Simulation summary

GB diffusion of Ni in the Σ5 (310)[001] symmetric tilt GB of fcc Rh by DFT (r2SCAN) (remark: this method missed its lab check; may depend on the cell's width) => activation energy including any defect formation (along [1-30]) 1.53 eV, activation energy in the easiest direction minus the bulk's -2.01 eV, activation energy in the easiest direction minus the bulk's, plus the segregation energy -2.16 eV
Ta diffusion along the coincidence interface of Ru(0001) with Ta-terminated WC-type TaN(0001), matched at 16:13 surface cells, rotated by 13.9°, TaN strained by 2.2% and 2.2% by RPBE (remark: the same calculation in r2SCAN missed its lab check; an idealized interface; metastable, as the host can rebuild around the defect) => activation energy including any defect formation (along [2-1-10]) 3.66 eV, activation energy including any defect formation (along [01-10]) 3.66 eV, activation energy in the easiest direction minus the bulk's -1.09 eV, activation energy in the easiest direction minus the bulk's, plus the segregation energy -1.29 eV
Y diffusion along the Σ11 [1-10] symmetric tilt boundary with a (113) boundary plane in fcc Ir by RPBE (remark: the same calculation in r2SCAN missed its lab check) => activation energy including any defect formation (along [1-10]) 3.28 eV, activation energy including any defect formation (along [33-2]) 3.88 eV, activation energy in the easiest direction minus the bulk's -0.18 eV, activation energy in the easiest direction minus the bulk's, plus the segregation energy -1.35 eV
Pt diffusion along the (10-11)[1-210] symmetric tilt grain boundary in hcp Ru by DFT (PBEsol) (remark: the same calculation in r2SCAN missed its lab check) => activation energy including any defect formation (along [1-210]) 3.99 eV, activation energy including any defect formation (along [10-1-2]) 4.62 eV, activation energy in the easiest direction minus the bulk's -1.35 eV, activation energy in the easiest direction minus the bulk's, plus the segregation energy -1.41 eV
GB diffusion of Mg in the Σ5 (310)[001] symmetric tilt GB of fcc Cu by RPBE (remark: the same calculation in r2SCAN missed its lab check; may depend on the cell's width) => activation energy including any defect formation (along [001]) 1.44 eV, activation energy in the easiest direction minus the bulk's -0.11 eV, activation energy in the easiest direction minus the bulk's, plus the segregation energy -0.90 eV
C diffusion along the Σ = 5 symmetrical [001] tilt boundary on the (210) plane in body-centred cubic W by RPBE (remark: the same calculation in r2SCAN missed its lab check) => activation energy including any defect formation (along [1-20]) 1.87 eV
GB diffusion of Si in the Σ5 (210)[001] symmetric tilt GB of fcc Al by DFT (r2SCAN) (remark: this method missed its lab check) => activation energy including any defect formation (along [001]) 0.62 eV, activation energy including any defect formation (along [1-20]) 1.01 eV, activation energy in the easiest direction minus the bulk's -0.73 eV, activation energy in the easiest direction minus the bulk's, plus the segregation energy -1.07 eV